Simulation summary

| crystal | space group | system | functional | result |
|---|---|---|---|---|
| (001)-oriented tetragonal LaRhBN surface | P4/nmm | 7.5 Å thick layer | PBEsol+DMFT | max. long-lived d moment (PM state) 0.000 μ_B; highest instantaneous on-site magnetic moment of the d electrons 1.222 μ_B; effective mass enhancement 1.016 |
| BaRhIn₂ | - | (001) slab, t ≈ 8 Å, outermost In atoms replaced with Mg | DFT-LDA | computed band gap 0.00 eV |